{"compound": "potassium thallium oxide KTlO2", "space_group": "No. 166", "method": "r2SCAN", "CBM effective mass [m0]": 0.33}
{"compound": "NaSbSe2", "space_group": "R-3m", "method": "r2SCAN+rVV10", "CBM effective mass [m0]": 0.21}
{"compound": "HfNBr", "space_group": "No. 59", "method": "r2SCAN+D4", "CBM effective mass [m0]": 0.53}
{"compound": "ScOI", "space_group": "No. 12", "method": "r2SCAN+D4", "CBM effective mass [m0]": 1.92}